DFT results

We ran HSE12s on the (100) surface of CaScTaIr₂ [I4̄m2, no. 119] (6.5 Å thick film) and found that its density of states N(E) averaged over approximately E_F ± 0.2 eV is 0.638 states/eV per atom. When a neutral H interstitial in Cd3Hg5Te8 [Cm] (32-atom cell) is calculated with r²SCAN, the maximum host-atom displacement Δr_max is 0.796 Å. When the (010) surface of Cs2SrZn2Se4 [C2/m] (4.2 Å film) is calculated with MS0, the calculated lowest direct band-gap energy E_dir is 2.362 eV. When the (001) surface of ScZrTe [P4/nmm, no. 129] (7.9 Å thick film) is calculated with HSE, the density of states N(E) averaged over approximately E_F ± 0.2 eV is 1.092 states/eV per atom. When Nb₂SnReSe₈ [Cm, no. 8] is calculated with r2SCAN+rVV10, the density of states N(E) averaged over approximately E_F ± 0.4 eV is 0.368 states/eV per atom. We ran GGA-PBEsol on the (110) surface of B2PAs [I-42d] (6.6 Å film) and found that its electron affinity χ is 5.05 eV. We ran r²SCAN on a Cd atom occupying an In lattice site (site 3 of 6) in a sheet of In₆Ga₂TeSe₇ (sublattice concentration 1/12) and found that its total spin moment per cell is 1 μB and its highest spin moment of any atom is 0.116 μB. We ran HSE on a neutral F interstitial in BeCdSe₂ [P4̄m2, no. 115] (calculated in a cell of 32 atoms) and found that its calculated maximum bandgap in the neighbourhood of the Fermi energy is 2.449 eV and its calculated energy gap between occupied and unoccupied states is 0.000 eV.